Calculated properties

Crystal, Case, Theory, Remark, Quadrupole coupling C_Q of ¹⁷O [MHz]
"InGaZnO4 (amorphous, low density, 5.53 g/cm³)", "O atom (bonded to 2 In, 1 Ga and 1 Zn; 3.91 Å from the defect) at interstitial H (charge +1; as a hydroxyl; nearest metals Zn at 2.3 Å, Zn at 2.4 Å, In at 2.5 Å, Ga at 2.7 Å and Ga at 3.4 Å)", HSE06 on r2SCAN geometries, such values missed their lab check; a learned potential made the glass, 3.58